Calculated properties

Task: estimate the ωB97M-V//ωB97X-D3(BJ) result for gaseous CBrI (name: bromoiodomethylene).
Answer: singlet-to-triplet electronic energy change 0.55 eV

Q: What does B2GP-PLYP-D3(BJ)//ωB97X-D3(BJ) give for gaseous Mo(iPrCp)2H⁺ (singlet, rearranged, cation of: hydridobis(isopropylcyclopentadienyl)molybdenum) (remark: a ground state's spin is unsure)?
A: The singlet-to-triplet electronic energy change is 0.26 eV.